Computed values

Within LDA, a neutral O interstitial in In5As2Sb3 (Cm) (30-atom cell, from the pure elements) (remark: doubtful: it includes the strain energy of another functional's geometry) is found to have a defect formation enthalpy ΔHf of -1.2 eV.
A Ru atom occupying a Nb lattice site in M-fergusonite LuNbO4 (25% Ru doping) was studied in r²SCAN0, where its calculated maximum gap around the Fermi energy equals 3.063 eV, its calculated occupied-unoccupied gap equals 3.063 eV, its net spin magnetization integrated over the cell equals 1 Bohr magnetons and its max. atomic spin moment ms equals 0.709 Bohr magnetons.
The (100) surface of Mg2Cd3S5 (I-4m2) (4.1 Å film) was studied in r²SCAN, where its electron affinity (EA) equals 3.5 eV.
Within LDA, a neutral In vacancy (site 2 of 2) in InGaAs2 (R3) (32-atom cell, from the pure elements) (remark: doubtful: it includes the strain energy of another functional's geometry) is found to have a defect formation enthalpy ΔHf of 2.2 eV.
Ga4C3 (C2/m) was studied in PBEsol+D3(BJ), where its calculated electronic band gap equals 0.1 eV.
LaCe3In2Ge4 (Amm2) was studied in MACE-MPA-0 (machine-learned potential), where its G_VRH equals 30.37 GPa, its Young's modulus E in the Hill approximation equals 77.92 GPa, its highest Γ-point phonon frequency of the simulation cell equals 200.8 cm-1, its mixing energy relative to La2InGe2 and Ce2InGe2 in the P4/mbm structure equals 3.206 meV per atom, its ν (Hill average) equals 0.283 and its isotropic aggregate VP equals 3.746 km s⁻¹.
Within PBEsol, PdPtAs4 (P2_1/c) is found to have a cell volume per atom of 18 A^3/atom.
Within mTASK, a neutral In self-interstitial in Ag5ZnIn (P4/mmm) (28-atom host supercell) is found to have a DOS within ~0.4 eV of EF of 0.259 states/eV per atom.
Within PET-MAD-S 1.6 (machine-learned potential), Y3RhIn2Al3 (P-62m) is found to have a C44 of 72.33 GPa, a ν (Hill average) of 0.231, an isotropic aggregate VP of 5.023 km s⁻¹, a vt (polycrystal) of 2.972 km s⁻¹ and a θD from elastic constants of 350.7 K.
LaSbO4 (C2/c) was studied in HSE06, where its heat of formation equals -2.4 eV/atom.
The (10-10) surface of Y2PdAs2 (P63mc) (11.0 Å film) was studied in r²SCAN+D3(BJ), where its DOS within ~0.2 eV of EF equals 0.276 states/eV per atom.
CaMg2S3 (P-3m1) was studied in N12, where its heat of formation equals -1.5 eV/atom.
Sb substituting for S (site 1 of 2) in Zn2STe (R3m) (1 in 8) was studied in PBEsol (remark: doubtful), where its net spin magnetization integrated over the cell equals 0.425 Bohr magnetons and its max. atomic spin moment ms equals 0.043 Bohr magnetons.
P substituting for C in La5Pb3C (P63/mcm) (1 in 4) was studied in BEEF-vdW (remark: doubtful: it includes the strain energy of another functional's geometry), where its substitutional energy equals -2.9 eV.
Within rev-vdW-DF2, a Se atom occupying a Mo lattice site in cubic perovskite BaMoO3 (Pm-3m) (1 of 8 replaced) (remark: doubtful: the cell's symmetry or starting geometry may have kept it from a lower structure) is found to have a substitutional energy of 5.8 eV.
The (001) surface of high-temperature BaSiO3 (thickness t = 18.7 Å) was studied in PBEsol, where its γ_surf equals 0.4 J/m^2.